| Formula | Space group | Method | Remark | DFT-RPBE transition state energy for dissociative chemisorption of CO₂ [eV] |
|---|---|---|---|---|
| (210) Al2 In2 Ni1 Pd7 surface | Pm | RPBE | on the Pd3Al2 side of (210), C next to Ni, O to Al and Pd | 0.50 |